Simulation summary

r²SCAN run on Zr6TaN7 [R-3] finished: logarithmic mean energy of the phonons that couple in r2SCAN = 20.6 meV, London penetration depth without defects in r2SCAN = 38 nm, coherence length without defects in r2SCAN = 29 nm, spread of the superconducting gap over the Fermi surface in r2SCAN = 37 %, product of λ and the phonons' mean square energy in r2SCAN = 1196 meV²
r²SCAN run on ScPt2Ge [Cmcm] finished: logarithmic mean energy of the phonons that couple in r2SCAN = 9.4 meV, London penetration depth without defects in r2SCAN = 60 nm, coherence length without defects in r2SCAN = 4532 nm, product of λ and the phonons' mean square energy in r2SCAN = 82 meV²
r²SCAN run on YbHg2 [P6/mmm] finished: logarithmic mean energy of the phonons that couple in r2SCAN = 5.5 meV, product of λ and the phonons' mean square energy in r2SCAN = 14 meV²
r²SCAN run on LaCuGe3 [I4mm] finished: logarithmic mean energy of the phonons that couple in r2SCAN = 10.9 meV, London penetration depth without defects = 43 nm, coherence length without defects in r2SCAN = 422 nm, spread of the superconducting gap over the Fermi surface in r2SCAN = 46 %, product of λ and the phonons' mean square energy in r2SCAN = 114 meV²
r²SCAN run on TiPt6Sn [I4/mmm] finished: logarithmic mean energy of the phonons that couple in r2SCAN = 9.7 meV, product of λ and the phonons' mean square energy = 30 meV²